r2SCAN predicts that a Cl-on-Fe substitution (Cl(Fe)) (site 2 of 2) in hexagonal BaFeO3 (substituted fraction x = 1/6) has a mean density of states in a window of roughly ±0.4 eV centred on EF of 0.245 states/eV per atom, a spin polarisation of the electronic states near the Fermi level of 8.70 %, a total spin magnetic moment of the cell of 19.56 μB and a largest local magnetic moment (spin contribution) of 3.843 μB.
r2SCAN predicts that C4 Co1 Hg1 N4 Se4 (#1) has a lattice constant a of 4.880 Å, a b lattice parameter of 8.328 Å and a c-axis lattice parameter of 8.331 Å.
r2SCAN gives a neutral vacant Ni site (Va(Ni)) (site 2 of 3) in Co1 Fe2 Ni5 (#55) (32-atom simulation cell, with respect to the elemental phases) a formation energy of 2.03 eV.
LDA predicts that Ge substituting for Bi in NaBi2 (Fd-3m) (1 in 16) (remark: doubtful) has a substitutional energy of 0.65 eV.
HISS gives a neutral Sn-on-Ge antisite (Sn(Ge)) in C2 Ge1 Si2 Sn1 (#186) (supercell of 36 atoms) a mean density of states in a window of roughly ±0.4 eV centred on EF of 0.091 states/eV per atom.
HSE06 gives Mo substituting for Al (6-fold site) in θ-Al2O3 (C2/m) (1 in 12) a lattice constant a of 11.94 Å, a b lattice parameter of 2.950 Å, a c-axis lattice parameter of 5.646 Å, an average distance from the dopant site to its 6 nearest neighbors of 2.093 Å and a lattice volume change on a per-atom basis of 3.429 %.
HSE06 gives a neutral vacant Se site (Va(Se)) (next to 4 In) in Ge1 In4 Se8 Sn1 (#160) (supercell of 28 atoms) a mean density of states in a window of roughly ±0.4 eV centred on EF of 0.053 states/eV per atom.
r2SCAN predicts that Co1 Hf3 Nb2 Sb2 Ti1 (#38) has a V/N of 19.1 Å³ per atom.
r2SCAN gives a neutral Ru self-interstitial (Ru(i)) in Al6 Ru5 (#12) (supercell of 33 atoms) a mean density of states in a window of roughly ±0.4 eV centred on EF of 0.690 states/eV per atom.
PET-OMat-S (machine-learned potential) gives Co4 Mn1 Ni8 (#12) a lowest Γ-point phonon frequency excluding acoustic modes (imaginary reported as negative) of 91.15 cm^-1.
r2SCAN gives a (110)-oriented Hf1 N4 Nb1 Zr2 surface (#123) (thickness t = 6.7 Å) an avg. NN distance rNN of 2.182 Å, a slab thickness between the outermost nuclei of 4.791 Å and a minimum interatomic distance of 2.014 Å.
r²SCAN+rVV10 predicts that LaCoN3 (C2/m) has a calculated direct band gap of 0.682 eV.